Computed values

At the PBEsol level, a neutral Zn vacancy in Mg2ZnO3 (P-3m1) (24-atom cell, from the pure elements) shows a formation energy E$_{f}$ of 5.43 eV. According to PET-OMat-S (machine-learned potential), a neutral Ni vacancy in Hf2NiAl3 (R-3m) (24-atom cell, from the pure elements) has a formation energy E$_{f}$ of 2.43 eV. At the SOGGA level, a neutral Zr interstitial in Zr2Cu2Ga3 (P21/m) (28-atom cell, from the pure elements) (remark: doubtful: it includes the strain energy of another functional's geometry) shows a formation energy E$_{f}$ of 2.36 eV. At the MS1 level, neutral He$_{i}$ in Pd$_{7}$Ag (Fm-3m) (supercell size: 32 atoms, chemical potential limit: Pd-rich) (remark: doubtful: it includes the strain energy of another functional's geometry) shows a formation energy E$_{f}$ of 3.62 eV. At the MACE-MPA-0 (machine-learned potential) level, a neutral O vacancy in CaRh3O4 (Pm-3n) (32-atom cell, from the pure elements) shows a formation energy E$_{f}$ of 3.44 eV. At the MACE-MPA-0+D3(BJ) (machine-learned potential) level, neutral Ti$_{Zr}$ (site 2 of 2) in Zr$_{2}$TiSn$_{2}$Se$_{10}$ (P3m1) (45-atom supercell, referenced to the pure elements) shows a formation energy E$_{f}$ of 0.90 eV. According to WC, neutral Sb$_{In}$ (site 6 of 6) in In$_{6}$GaP$_{6}$Sb (Cm) (42-atom supercell, referenced to the pure elements) (remark: doubtful: it includes the strain energy of another functional's geometry) has a formation energy E$_{f}$ of 2.09 eV. At the HSE06+D3(BJ) level, neutral V$_{Se}$ (site 5 of 6) in ordered HfS$_{0.25}$Se$_{1.5}$Te$_{0.25}$ (P3m1) (36-atom supercell, referenced to the pure elements) (remark: doubtful: it includes the strain energy of another functional's geometry) shows a formation energy E$_{f}$ of 4.55 eV. According to r²SCAN+D3(BJ)-ATM, neutral V$_{Cu}$ in BaCuGa$_{3}$ (I4mm) (25-atom supercell, referenced to the pure elements) has a formation energy E$_{f}$ of 0.81 eV. At the PBEsol level, neutral V$_{Zr}$ (next to 2 Mg, 4 Sc and 6 Zr) in MgScZr$_{2}$ (Pmm2) (32-atom supercell, referenced to the pure elements) shows a formation energy E$_{f}$ of 2.31 eV. According to r²SCAN+D3(BJ), neutral Li$_{i}$ in ordered VW$_{0.5}$Mo$_{0.5}$S$_{4}$ (P-6m2) (36-atom supercell, referenced to the pure elements) has a formation energy E$_{f}$ of -2.05 eV. According to SevenNet-0 (machine-learned potential), a neutral As vacancy (site 4 of 5) in In8P3As5 (P3m1) (48-atom cell, from the pure elements) has a formation energy E$_{f}$ of 1.54 eV. At the r2SCAN level, neutral V$_{Sn}$ in Cu$_{2}$HgSnSe$_{3}$Te (Cm) (32-atom supercell, referenced to the pure elements) shows a formation energy E$_{f}$ of 2.46 eV. According to r2SCAN, a neutral Ni-on-Ir antisite (next to 9 Ir and 3 Ni) in Ir3Ni (P-6m2) (36-atom cell, Ir-rich) has a formation energy E$_{f}$ of -0.29 eV. At the r²SCAN+rVV10 level, neutral V$_{S}$ (3-fold site) in aluminum thiophosphate (AlPS$_{4}$) (C2/m) (48-atom supercell, referenced to the pure elements) shows a formation energy E$_{f}$ of 1.53 eV. At the PBEsol level, neutral V$_{Sc}$ (next to 1 As, 2 Se and 3 Te) in ordered Sc$_{3}$AsTe$_{1.5}$Se$_{0.5}$ (C2/m) (36-atom supercell, referenced to the pure elements) shows a formation energy E$_{f}$ of 1.38 eV. According to MACE-MPA-0 (machine-learned potential), neutral O$_{i}$ in MgCd$_{2}$Zn$_{3}$Se$_{6}$ (Cm) (36-atom supercell, referenced to the pure elements) has a formation energy E$_{f}$ of -0.32 eV. At the rSCAN level, neutral V$_{Ru}$ in MgNbRuIr (F-43m) (32-atom supercell, referenced to the pure elements) (remark: doubtful: it includes the strain energy of another functional's geometry) shows a formation energy E$_{f}$ of 1.68 eV. According to SevenNet-l3i5 (machine-learned potential), neutral Va$_{Ir}$ (site 6 of 8) in TaVIr$_{2}$Ge$_{2}$ (Pm) (48-atom supercell, referenced to the pure elements) has a formation energy E$_{f}$ of 2.50 eV. According to PBEsol, neutral V$_{Zn}$ (6-fold site) in ordered Mg$_{0.5}$Zn$_{1.5}$SnO$_{4}$ (Imm2) (28-atom supercell, referenced to the pure elements) has a formation energy E$_{f}$ of 5.37 eV. At the HSE06 level, neutral V$_{Au}$ (10-fold site) in Au$_{7}$AgGa$_{2}$Sb$_{2}$ (I4/mmm) (24-atom supercell, referenced to the pure elements) (remark: doubtful: it includes the strain energy of another functional's geometry) shows a formation energy E$_{f}$ of 0.62 eV. According to SevenNet-l3i5 (machine-learned potential), neutral V$_{As}$ in AsP$_{3}$ (R3) (supercell size: 36 atoms, chemical potential limit: P-rich) has a formation energy E$_{f}$ of 0.88 eV. According to PBEsol, neutral Cu$_{i}$ in CsBeBr$_{3}$ (R3m) (35-atom supercell, referenced to the pure elements) has a formation energy E$_{f}$ of 2.62 eV. According to r2SCAN, neutral V$_{Cu}$ (site 3 of 4) in ordered Hf$_{0.5}$Zr$_{0.5}$Cu$_{3}$ (Pmm2) (32-atom supercell, referenced to the pure elements) has a formation energy E$_{f}$ of 0.91 eV. According to HSE06, a neutral Pt vacancy (site 1 of 3) in Y2RhPt5 (Pbam) (32-atom cell, from the pure elements) (remark: doubtful: it includes the strain energy of another functional's geometry) has a formation energy E$_{f}$ of 1.80 eV. According to rVV10, neutral H$_{i}$ in Ge$_{4}$Si$_{11}$C (Cm) (32-atom supercell, referenced to the pure elements) (remark: doubtful: it includes the strain energy of another functional's geometry) has a formation energy E$_{f}$ of -0.24 eV. According to r²SCAN-L, neutral Al$_{Ni}$ (site 1 of 2) in Co$_{2}$PtNi$_{2}$Al$_{5}$ (P4mm) (40-atom supercell, referenced to the pure elements) (remark: doubtful: it includes the strain energy of another functional's geometry) has a formation energy E$_{f}$ of 1.97 eV. According to r²SCAN+SOC, neutral V$_{Bi}$ in Zr$_{4}$Bi$_{3}$ (I-43d) (supercell size: 28 atoms, chemical potential limit: Zr-rich) (remark: doubtful: it includes the strain energy of another functional's geometry) has a formation energy E$_{f}$ of 0.89 eV. According to PBEsol, neutral V$_{P}$ (site 3 of 7) in ordered Ga$_{0.375}$Al$_{0.625}$P$_{0.875}$As$_{0.125}$ (R3m) (48-atom supercell, referenced to the pure elements) has a formation energy E$_{f}$ of 3.48 eV. According to r2SCAN, neutral V$_{Na}$ in Na$_{4}$UO$_{5}$ (I4/m) (40-atom supercell, referenced to the pure elements) (remark: doubtful: it includes the strain energy of another functional's geometry) has a formation energy E$_{f}$ of 4.31 eV. According to optPBE-vdW, neutral H$_{i}$ in La$_{3}$CuN$_{3}$ (P4/mmm) (28-atom supercell, referenced to the pure elements) (remark: doubtful: it includes the strain energy of another functional's geometry) has a formation energy E$_{f}$ of -0.16 eV. According to vdW-DF2, a neutral Ga-on-Se antisite in Cr2GaSe4 (Fd-3m) (28-atom cell, from the pure elements) (remark: doubtful: it includes the strain energy of another functional's geometry) has a formation energy E$_{f}$ of 1.97 eV.